Within DFT (r2SCAN), In5RuLa [P4/mmm] is found to have a phonon-limited in-plane resistivity ρ_ab at room temperature of 18.33 μΩ-cm, a phonon contribution to the c-axis resistivity at room temperature of 22.15 μΩ-cm, an electron-phonon coupling strength λ of 0.299 and an electronic mean free path ℓ at room temperature of 9.634 nm.
AlInNSb [P2221] was studied in DFT (PBEsol), where its ρ_calc equals 5.566 g cm⁻³, its nearest-neighbor distance averaged over all atoms equals 2.203 Å, its lattice parameter a equals 5.188 Å, its b-axis length equals 6.238 Å, its c lattice constant equals 5.117 Å and its avg. NN distance at the N site (4 neighbors) equals 2.074 Å.
CdPbF6 [R-3] was studied in WC, where its calculated smallest direct gap equals 2.467 eV.
PbCuSb [P213] was studied in WC, where its calculated E_gap equals 0.00 eV.